First-principles data

Formula & Symmetry & Case & Theory & Remark & Result \\
\hline
Sn$_{2}$Pt$_{2}$Mg$_{3}$ & P6$_{3}$/mmc & substitutional silver on the magnesium site (11-fold site), 1 of 18 replaced & DFT-HSE06 & - & electronic density of states near the Fermi level (within about 0.4 eV) 0.261 states/eV per atom \\
In$_{3}$Ir$_{2}$Sc$_{3}$ & P$\bar{6}$2m & neutral antisite scandium on the iridium sublattice, calculated in a cell of 24 atoms & AM05 & - & electronic density of states near the Fermi level (within about 0.4 eV) 0.612 states/eV per atom \\
Cu$_{3}$SbSe$_{4}$ & Pmm2 & - & OFR2 & - & electronic density of states near the Fermi level (within about 0.4 eV) 0.550 states/eV per atom \\
ZnTi$_{3}$C$_{2}$ & P6$_{3}$/mmc & - & GAM & - & electronic density of states near the Fermi level (within about 0.4 eV) 0.519 states/eV per atom \\
TaHf$_{2}$S$_{3}$Se$_{3}$ & P3m1 & - & DFT-r2SCAN & - & electronic density of states near the Fermi level (within about 0.4 eV) 0.255 states/eV per atom \\
NbZr$_{4}$HfN$_{6}$ & P3m1 & substitutional sulfur on the nitrogen site (site 5 of 6), 1 of 18 replaced & DFT (LDA) & - & electronic density of states near the Fermi level (within about 0.4 eV) 0.356 states/eV per atom \\
Pd$_{2}$RbF$_{5}$ & Imma & - & DFT-PBEsol & - & electronic density of states near the Fermi level (within about 0.4 eV) 0.543 states/eV per atom \\
ReMo$_{3}$S$_{6}$Te$_{2}$ & Pmm2 & neutral sulfur vacancy (site 3 of 3), calculated in a cell of 24 atoms & rVV10 & - & electronic density of states near the Fermi level (within about 0.4 eV) 0.363 states/eV per atom \\
HfYB$_{4}$ & P$\bar{3}$m1 & substitutional zirconium on the hafnium site, 1 of 9 replaced & DFT-r2SCAN & - & electronic density of states near the Fermi level (within about 0.4 eV) 0.215 states/eV per atom \\
Ga$_{4}$Ba$_{3}$Si$_{2}$ & C2/m & - & DFT-HSE06 & - & electronic density of states near the Fermi level (within about 0.4 eV) 0.352 states/eV per atom \\
Co$_{2}$TiB$_{4}$ & Immm & neutral boron vacancy (3-fold site), calculated in a cell of 35 atoms & DFT-HSE06 & - & electronic density of states near the Fermi level (within about 0.4 eV) 0.279 states/eV per atom \\
AgPdSr$_{2}$ & P4/mmm & - & DFT-r2SCAN & - & electronic density of states near the Fermi level (within about 0.4 eV) 0.467 states/eV per atom \\
CuRhIrSi & F$\bar{4}$3m & substitutional manganese on the copper site, 1 of 8 replaced & HSEsol & - & electronic density of states near the Fermi level (within about 0.4 eV) 0.222 states/eV per atom; degree of spin polarisation around E$_{F}$ 0.34 %; net μ$_{spin}$ per cell 4.701 μB; largest local magnetic moment (spin contribution) 4.079 μB \\
AlCuAg$_{2}$Se$_{4}$ & I$\bar{4}$ & substitutional cobalt on the copper site, 1 of 4 replaced & DFT-PBEsol & - & electronic density of states near the Fermi level (within about 0.4 eV) 0.582 states/eV per atom; degree of spin polarisation around E$_{F}$ 4.26 %; largest local magnetic moment (spin contribution) 1.454 μB \\
Ti2IrRh9 & P4/mmm & neutral Rh-on-Ir antisite, 48-atom cell & DFT-HSE06 & - & electronic density of states near the Fermi level (within about 0.4 eV) 0.587 states/eV per atom \\
Cu$_{3}$BaO$_{4}$ & Cmmm & substitutional vanadium on the copper site (site 1 of 2), 1 of 12 replaced & DFT-PBEsol & - & electronic density of states near the Fermi level (within about 0.4 eV) 0.356 states/eV per atom; degree of spin polarisation around E$_{F}$ -14.75 %; net μ$_{spin}$ per cell 3.381 μB; largest local magnetic moment (spin contribution) 0.399 μB \\
Ca2PtGe2 & C2/m & neutral Ge vacancy (4-fold site), 30-atom cell & DFT-r2SCAN & - & electronic density of states near the Fermi level (within about 0.4 eV) 0.412 states/eV per atom \\
Cu$_{4}$IrHf & F$\bar{4}$3m & neutral hydrogen interstitial, calculated in a cell of 24 atoms & DFT-PBEsol & - & electronic density of states near the Fermi level (within about 0.4 eV) 0.543 states/eV per atom \\
Cu$_{2}$CaO$_{3}$ & Pmmn & - & SOGGA & doubtful: the average over energy may be far from the value at the Fermi level itself, and can even change the other way & electronic density of states near the Fermi level (within about 0.4 eV) 0.282 states/eV per atom \\
Ni3Sn2Sb2 & P1 & - & vdW-DF3-opt1 & - & electronic density of states near the Fermi level (within about 0.4 eV) 0.441 states/eV per atom \\
InSc$_{4}$C$_{2}$S & P$\bar{6}$m2 & substitutional zinc on the indium site, 1 of 4 replaced & r2SCAN+SOC & - & electronic density of states near the Fermi level (within about 0.4 eV) 0.312 states/eV per atom \\
CuIr$_{7}$ & Fm$\bar{3}$m & neutral antisite iridium on the copper sublattice, calculated in a cell of 32 atoms & DFT-PBEsol & - & electronic density of states near the Fermi level (within about 0.4 eV) 1.012 states/eV per atom \\
ZrFeAs$_{2}$ & P4/nmm & neutral arsenic self-interstitial, calculated in a cell of 32 atoms & DFT-PBEsol & - & electronic density of states near the Fermi level (within about 0.4 eV) 0.599 states/eV per atom \\
Mo$_{4}$Nb$_{3}$Ta & Pmmm & neutral niobium vacancy (site 1 of 2), calculated in a cell of 32 atoms & r2SCAN+SOC & - & electronic density of states near the Fermi level (within about 0.4 eV) 0.766 states/eV per atom \\
Cu$_{4}$Si & I4/m & - & r2SCAN+SOC & - & electronic density of states near the Fermi level (within about 0.4 eV) 0.243 states/eV per atom \\
Pd$_{3}$PtSr$_{2}$ & R$\bar{3}$m & neutral platinum vacancy, calculated in a cell of 24 atoms & DFT-HSE06 & - & electronic density of states near the Fermi level (within about 0.4 eV) 0.265 states/eV per atom \\
BaAuZn2Ga & I4mm & Hf substituting for Ba, 1 in 5 & optB88-vdW & - & electronic density of states near the Fermi level (within about 0.4 eV) 0.462 states/eV per atom \\
SnTi$_{3}$ & Pm$\bar{3}$m & substitutional lead on the titanium site, 1 of 24 replaced & HSE12 & - & electronic density of states near the Fermi level (within about 0.4 eV) 0.732 states/eV per atom \\
Mn$_{4}$ScP$_{2}$ & P4$_{2}$/mnm & - & r2SCAN+rVV10 & - & electronic density of states near the Fermi level (within about 0.4 eV) 0.816 states/eV per atom \\
Ti$_{3}$TaSi$_{2}$Ge$_{2}$ & Pmm2 & substitutional zirconium on the tantalum site, 1 of 4 replaced & rev-vdW-DF2 & - & electronic density of states near the Fermi level (within about 0.4 eV) 0.578 states/eV per atom \\
Co$_{2}$YP$_{2}$ & P$\bar{3}$m1 & substitutional carbon on the phosphorus site, 1 of 12 replaced & DFT-HSE06 & - & electronic density of states near the Fermi level (within about 0.4 eV) 0.426 states/eV per atom \\
TiNiAl2 & P3m1 & neutral O interstitial, 36-atom cell & DFT-HSE06 & - & electronic density of states near the Fermi level (within about 0.4 eV) 0.425 states/eV per atom \\